Relaxed structures from a DFT study of a Ga vacancy near the interface of HfO2 on GaN(0001)

They can include metastable forms and reference structures, such as a clean host or a free molecule. Learned potentials proposed many of the starting structures, and made any amorphous part.

A periodic cell (Ga149H8Hf72N150O146, charge +3), relaxed in HSE06:
525
Lattice="11.037 11.47 0 -11.92 11.47 0 0.3635 -0.1144 23.3649" pbc="T T T"
N -2.55 2.616 0.05
N 2.57 4.013 0.149
N -6.601 6.398 0.137
N 4.886 6.409 0.129
N -1.217 7.884 0.1
N -10.493 10.271 0.117
N 1.002 10.273 0.109
N -5.199 11.906 0.088
N 6.283 11.899 0.081
N -2.987 14.079 0.084
N -6.156 14.887 0.1
N 5.34 14.862 0.053
N 2.119 15.462 0.123
N -1.661 19.353 0.074
N 0.574 1.619 0.158
N -0.531 4.746 0.154
N 1.857 7.064 0.239
N -4.481 8.643 0.212
N 7.013 8.642 0.213
N -7.321 9.352 0.222
N 4.176 9.355 0.219
N 0.14 13.083 0.159
N -0.946 16.203 0.153
N 1.39 18.507 0.167
N -3.474 5.653 0.264
N -2.149 10.941 0.327
N 9.337 10.944 0.315
N -8.27 12.471 0.323
N -3.906 17.116 0.274
N 3.231 12.465 0.359
Ga 0.553 8.459 0.734
Ga -2.657 9.088 0.721
Ga 3.928 16.044 0.727
Ga 0.109 19.914 0.707
Ga -3.087 20.563 0.714
Ga -0.771 2.929 0.791
Ga -3.928 3.801 0.775
Ga 4.37 4.598 0.754
Ga 1.236 5.283 0.825
Ga -1.657 6.126 0.84
Ga 5.849 10.091 0.847
Ga -8.688 10.612 0.76
Ga 2.806 10.612 0.765
Ga -3.436 12.323 0.804
Ga 8.046 12.33 0.785
Ga -1.194 14.388 0.814
Ga -4.381 15.27 0.792
Ga 0.816 16.738 0.821
Ga -2.081 17.594 0.827
Ga 3.586 7.643 0.948
Ga -5.636 10.089 0.851
Ga -6.538 13.117 0.854
Ga 4.957 13.107 0.867
Ga -9.683 13.694 0.899
Ga 1.811 13.683 0.901
Ga 3.101 19.083 0.922
Ga -4.846 6.867 0.957
Ga -11.816 11.418 0.981
Ga -0.333 11.408 0.972
Ga -5.279 18.339 0.96
N -3.901 3.816 2.75
N 0.51 8.403 2.724
N -2.596 9.139 2.72
N 4.011 16.04 2.72
N 0.075 19.868 2.708
N -3.026 20.612 2.716
N -0.804 3.004 2.777
N 4.445 4.585 2.751
N 1.348 5.319 2.781
N -1.706 6.106 2.788
N -5.651 9.977 2.799
N 5.838 9.98 2.796
N -8.744 10.675 2.752
N 2.739 10.672 2.755
N -3.451 12.234 2.762
N 8.032 12.235 2.75
N -6.545 13.013 2.79
N 4.947 13.012 2.797
N -9.65 13.728 2.831
N 1.832 13.727 2.831
N -1.241 14.472 2.784
N -4.343 15.286 2.762
N 0.921 16.788 2.774
N -2.136 17.577 2.781
N 3.139 19.092 2.836
N -4.811 6.856 2.855
N 3.59 7.627 2.866
N -0.371 11.423 2.868
N -5.249 18.327 2.865
N -0.813 22.896 2.878
Ga -2.574 2.535 3.411
Ga 2.688 4.058 3.403
Ga -0.406 4.798 3.417
Ga -3.459 5.584 3.436
Ga 1.79 7.108 3.401
Ga -1.26 7.898 3.386
Ga -4.343 8.665 3.412
Ga 7.145 8.676 3.406
Ga -7.42 9.422 3.405
Ga 4.072 9.438 3.412
Ga -10.495 10.147 3.416
Ga 0.986 10.152 3.418
Ga -2.162 10.911 3.406
Ga 9.315 10.918 3.411
Ga -5.211 11.745 3.426
Ga 6.279 11.746 3.433
Ga -8.31 12.452 3.41
Ga 3.179 12.453 3.406
Ga -3.013 14.005 3.412
Ga -6.12 14.8 3.393
Ga 5.364 14.8 3.402
Ga 2.263 15.526 3.404
Ga -0.83 16.268 3.408
Ga -3.888 17.054 3.427
Ga 4.452 17.799 3.433
Ga 1.355 18.576 3.404
Ga -1.69 19.372 3.384
Ga 0.501 1.756 3.463
Ga 4.899 6.336 3.454
Ga 0.069 13.218 3.459
N 0.502 1.755 5.411
N 2.703 4.045 5.367
N -0.389 4.804 5.384
N -3.46 5.576 5.388
N 4.923 6.341 5.423
N 1.805 7.098 5.37
N -1.266 7.875 5.352
N -4.34 8.635 5.369
N 7.152 8.645 5.365
N -7.425 9.395 5.361
N 4.067 9.411 5.364
N 0.962 10.156 5.367
N -2.143 10.913 5.362
N 9.332 10.92 5.37
N -5.215 11.7 5.372
N 6.273 11.692 5.377
N -8.311 12.453 5.367
N 3.178 12.454 5.355
N 0.067 13.221 5.398
N -3.015 13.989 5.38
N 8.463 13.982 5.38
N -6.108 14.762 5.356
N 5.378 14.758 5.359
N 2.28 15.52 5.362
N -0.815 16.273 5.372
N -3.89 17.044 5.386
N 4.481 17.806 5.377
N 1.381 18.571 5.365
N -1.694 19.351 5.359
N 0.52 21.625 5.373
Ga 3.566 7.649 5.949
Ga 2.277 2.251 5.993
Ga -0.823 3.03 6.04
Ga 4.468 4.529 5.962
Ga 1.373 5.309 6.005
Ga -1.697 6.098 6.015
Ga -4.79 6.855 6.009
Ga 6.725 6.873 5.971
Ga 0.482 8.388 5.996
Ga -2.582 9.138 6.023
Ga 8.906 9.149 6.031
Ga -5.662 9.904 5.991
Ga 5.83 9.909 6.022
Ga -8.749 10.661 5.989
Ga 2.728 10.675 5.989
Ga -0.375 11.427 5.992
Ga 11.1 11.426 5.993
Ga -3.447 12.191 6
Ga 8.025 12.196 6.028
Ga -6.541 12.965 5.978
Ga 4.946 12.959 5.988
Ga 1.849 13.724 5.979
Ga -1.248 14.497 6.021
Ga -4.341 15.257 6.001
Ga 7.142 15.259 6.008
Ga 4.05 16.022 5.99
Ga 0.954 16.786 5.995
Ga -2.115 17.565 5.996
Ga 3.155 19.081 5.989
Ga 0.069 19.846 6.006
N 4.478 4.542 7.947
N 3.568 7.618 7.933
N 0.475 8.384 7.949
N -5.663 9.886 7.942
N -8.749 10.651 7.94
N 2.72 10.655 7.918
N -0.375 11.436 7.947
N 4.965 12.914 7.935
N -6.528 12.953 7.93
N 1.853 13.712 7.926
N 4.07 16.007 7.933
N 2.289 2.248 7.954
N -0.813 3.026 8.02
N 1.389 5.292 7.985
N -1.694 6.09 7.982
N -4.787 6.847 7.973
N 6.706 6.852 7.974
N -2.577 9.134 7.985
N 8.907 9.141 8
N 5.839 9.859 7.97
N 11.103 11.432 7.953
N -3.442 12.168 7.954
N 8.028 12.166 7.989
N -1.241 14.493 7.998
N -4.348 15.244 7.971
N 7.156 15.244 7.966
N 0.965 16.775 7.965
N -2.12 17.552 7.962
N 3.16 19.066 7.953
N 0.073 19.84 7.968
Ga 4.913 6.351 8.243
Ga 1.796 7.112 8.506
Ga -8.292 12.433 8.535
Ga 3.187 12.43 8.546
Ga 5.378 14.702 8.54
Ga 2.313 15.483 8.535
Ga 0.523 1.729 8.586
Ga 2.724 4.018 8.583
Ga -0.394 4.829 8.643
Ga -3.462 5.571 8.595
Ga -4.341 8.633 8.628
Ga -7.419 9.377 8.576
Ga 4.049 9.407 8.625
Ga 0.959 10.171 8.556
Ga -2.111 10.904 8.63
Ga 6.265 11.627 8.642
Ga -5.21 11.655 8.561
Ga 0.107 13.196 8.586
Ga -3.015 13.941 8.56
Ga 8.448 13.941 8.606
Ga -6.127 14.728 8.56
Ga -0.794 16.285 8.597
Ga -3.886 17.037 8.566
Ga 4.483 17.788 8.589
Ga 1.402 18.563 8.58
Ga -1.694 19.338 8.61
Ga 0.513 21.64 8.559
Ga -1.275 7.865 8.66
Ga 7.156 8.628 8.686
Ga 9.363 10.923 8.655
O 1.55 7.049 10.368
N -7.427 9.368 10.531
N 4.046 9.445 10.488
N 0.955 10.168 10.492
N -5.189 11.616 10.51
N -8.262 12.423 10.469
N 3.197 12.44 10.467
N -3.023 13.91 10.529
N -6.146 14.708 10.515
N 5.389 14.662 10.467
N 2.361 15.463 10.474
N -3.819 16.981 10.498
N 0.513 21.658 10.506
N 0.535 1.735 10.564
N 2.728 3.985 10.561
N -3.481 5.554 10.555
N 4.554 6.477 10.632
N -1.282 7.86 10.637
N -4.347 8.632 10.586
N -2.084 10.905 10.598
N 9.41 10.963 10.637
N 6.291 11.562 10.612
N 0.134 13.204 10.57
N 8.448 13.908 10.591
N -0.74 16.262 10.624
N 4.458 17.773 10.561
N 1.384 18.549 10.569
N -1.681 19.328 10.567
N -0.398 4.832 10.656
N 7.222 8.614 10.66
Ga -4.355 15.214 10.999
Ga -0.82 3.01 11.072
Ga 1.42 5.309 11.114
Ga -4.8 6.85 11.143
Ga 0.492 8.441 11.108
Ga 2.752 10.642 11.098
Ga -8.743 10.651 11.093
Ga -6.489 12.854 11.138
Ga 4.961 12.877 11.143
Ga -9.607 13.611 11.121
Ga 1.946 13.698 11.114
Ga -1.242 14.45 11.052
Ga 7.108 15.218 11.054
Ga 4.116 15.941 11.127
Ga 1.088 16.707 11.103
Ga 0.075 19.891 11.072
Ga -5.688 9.88 11.247
Ga -0.319 11.413 11.242
Ga -3.456 12.099 11.156
Ga -2.043 17.531 11.214
Ga 3.15 19.078 11.166
Ga -1.783 6.108 11.342
N 4.096 7.181 11.348
Ga -2.593 9.138 11.344
Ga 9.002 9.211 11.337
Ga 5.706 9.761 11.291
Ga 11.167 11.439 11.293
Ga 7.989 12.109 11.266
Ga -7.544 15.559 11.469
Ga -4.507 18.417 11.524
O 2.09 5.72 12.744
O -4.472 15.048 12.835
O -0.881 2.837 12.943
O 6.371 6.611 12.923
H 9.008 9.237 12.893
H -2.639 9.252 12.901
O -8.879 10.821 12.911
O 2.513 10.998 12.894
O 4.912 12.68 12.944
O -1.367 14.284 12.912
O 7.071 15.141 12.919
O 1.616 16.691 12.928
O -2.836 17.884 12.898
O -5.052 6.825 12.993
O 0.814 8.595 12.964
O -6.478 12.663 12.954
O -9.427 13.468 12.996
O 2.062 13.834 13.025
O 4.374 15.657 12.971
O 0.164 20.041 12.958
O 5.366 9.335 13.077
O -5.837 9.862 13.106
O -0.117 11.54 13.119
O -3.618 12.06 13.089
O 2.939 19.278 13.052
O -2.182 6.248 13.155
O -11.518 11.557 13.177
O -7.228 15.536 13.236
O 7.868 12.117 13.268
Hf 1.092 18.466 13.845
Hf 0.238 13.399 13.943
Hf -3.143 13.894 13.877
Hf 8.412 14.002 13.943
Hf 0.703 2.05 14.032
Hf 1.291 6.936 14.008
Hf -5.031 5.053 14.108
Hf -7.98 12.276 14.083
Hf 3.472 12.327 14.149
Hf -5.418 16.39 14.101
Hf -6.339 7.975 14.152
Hf -10.321 10.115 14.269
Hf 2.892 15.793 14.341
Hf 5.632 7.973 14.413
Hf 1.252 10.219 14.375
O 4.733 6.137 14.608
Hf -4.618 11.01 14.608
O -0.578 17.422 14.575
O 4.246 17.472 14.618
O 1.602 3.697 14.789
O -0.124 5.861 14.763
O -3.287 15.675 14.921
Hf -2.555 17.711 14.934
O -4.696 8.966 14.976
O 7.193 9.158 14.952
O -2.758 4.156 15.117
Hf 3.678 4.454 15.079
Hf -2.113 6.114 15.097
Hf 7.139 11.286 15.052
O 1.361 12.284 15.162
O 0.982 14.878 15.175
O 3.085 10.559 15.252
O -8.662 10.69 15.323
O -1.553 13.39 15.326
O -1.084 1.953 15.367
O 1.916 17.352 15.394
O 0.995 19.712 15.425
O 2.399 6.047 15.492
O 1.488 8.348 15.512
O -6.35 11.755 15.527
O -4.22 13.231 15.53
O 3.482 14.019 15.474
O -4.638 17.849 15.461
O -4.097 6.387 15.644
O 5.17 11.994 15.567
O -10.53 12.515 15.611
O -8.004 13.762 15.601
O 7.399 13.252 15.728
O -0.223 10.148 15.767
O -6.204 15.528 15.772
O 5.549 15.578 15.82
O -0.58 21.588 15.798
O -2.985 10.694 15.866
O -7.281 8.402 16.017
O 4.422 8.504 16.104
O 8.783 10.883 16.104
O -2.201 19.382 16.158
Hf 0.766 4.808 16.337
O -1.811 7.835 16.347
Hf 0.178 16.402 16.276
Hf -1.27 11.655 16.633
Hf -3.726 8.761 16.686
Hf 10.7 11.8 16.732
O -2.063 16.73 16.719
Hf 8.072 8.99 16.767
Hf -6.002 13.592 16.769
Hf 5.49 13.768 16.784
Hf -2.688 14.599 16.834
O -1.336 4.961 16.893
Hf -7.342 10.337 16.854
Hf 4.282 10.543 16.858
Hf -2.183 3.028 16.993
O 2.685 4.213 17.044
Hf 3.027 7.317 16.962
O 6.39 10.306 17.039
Hf 2.499 18.567 16.973
O -5.274 10.119 17.143
Hf 2.029 13.676 17.05
O 4.604 5.884 17.24
Hf -0.012 8.615 17.208
Hf -9.45 13.556 17.214
Hf -0.41 20.046 17.174
O 0.343 3.126 17.312
O 1.907 15.796 17.345
O 4.131 17.311 17.294
Hf -4.879 5.493 17.446
O 0.252 18.048 17.445
O 0.643 6.493 17.494
O 0.306 12.759 17.511
O -4.515 14.987 17.493
Hf -5.293 17.001 17.454
O -0.693 15.183 17.649
O 7.037 14.933 17.682
O -8.287 11.933 17.817
O 3.046 11.992 17.76
O 1.626 20.36 17.845
O 7.016 7.564 17.856
O 1.991 8.904 17.917
O -4.744 7.529 17.976
O -2.211 12.964 17.965
O 1.085 0.9 18.141
O -0.893 10.27 18.141
O 9.507 12.902 18.093
O 3.927 14.299 18.142
O -7.531 14.231 18.236
O -1.248 21.639 18.184
O 5.573 12.32 18.32
O -5.722 12.381 18.381
O -3.04 5.964 18.661
O -3.287 9.512 18.676
O 8.223 9.619 18.731
Hf 3.75 4.736 18.811
Hf -1.093 5.816 18.784
O 4.482 9.778 18.771
Hf 3.297 16.2 18.818
Hf -1.626 17.033 18.802
O -3.584 17.227 18.803
O -7.046 9.812 18.852
O 3.037 6.722 18.99
O 2.572 18.171 19.047
O -0.806 7.806 19.127
O -1.56 19.074 19.057
Hf -5.084 10.529 19.156
Hf 6.401 10.573 19.192
Hf -0.475 13.757 19.192
O -6.146 16.36 19.238
Hf 0.102 2.311 19.269
O 2.051 3.264 19.347
O 1.562 14.275 19.347
O 5.359 16.354 19.261
O -1.288 3.853 19.423
Hf -8.618 8.898 19.729
Hf 2.887 8.921 19.728
Hf -7.53 12.529 19.711
Hf 3.86 12.573 19.674
O -1.926 15.195 19.68
Hf -3.959 19.066 19.743
Hf -3.668 7.597 19.785
Hf -1.813 10.437 19.941
Hf 9.709 10.536 19.94
O -0.489 12.017 20.266
O 6.487 8.911 20.439
O 2.431 10.741 20.368
O -3.506 11.61 20.426
O 7.904 11.669 20.404
O -0.15 0.653 20.487
O -5.055 8.937 20.504
O -9.002 10.687 20.483
O 5.294 11.51 20.744
O 5.128 13.95 20.687
O -6.132 11.493 20.77
O -6.348 13.942 20.755
O 0.927 19.34 20.849
O 1.461 7.982 20.949
O 0.872 16.606 20.859
O 3.872 4.743 20.975
O -1.458 5.967 20.954
O -2.405 8.686 20.971
O 3.422 16.15 20.957
O -1.91 17.4 21.017
O -2.829 20.255 20.993
O 1.3 5.298 21.096
O -7.477 7.887 21.112
O 4.077 7.925 21.074
O -9.077 13.042 21.139
O -0.663 21.324 21.128
O -4.625 6.441 21.204
O 7.516 14.928 21.205
Hf -5.787 15.864 21.167
Hf 5.676 15.861 21.16
O -5.014 17.922 21.183
O 0.146 2.962 21.279
Hf -0.56 7.84 21.309
O -0.308 9.872 21.255
O 2.498 12.984 21.306
O -0.336 14.305 21.299
O -4.01 14.895 21.289
Hf -1.063 19.29 21.275
Hf 2.108 3.468 21.485
Hf -4.756 12.794 21.503
Hf 6.676 12.82 21.507
Hf 1.602 14.812 21.472
Hf 2.197 17.892 21.486
Hf -1.502 4.016 21.602
Hf 2.71 6.511 21.594
Hf -10.458 11.413 21.616
Hf 1.018 11.415 21.596
Hf -1.961 15.428 21.7
Hf -5.74 8.032 22.125
Hf 5.817 8.028 22.077
H -3.239 5.783 22.645
H -1.693 10.839 22.682
H 9.792 10.856 22.671
H -7.934 12.46 22.675
H 3.543 12.459 22.709
H -3.669 17.245 22.653
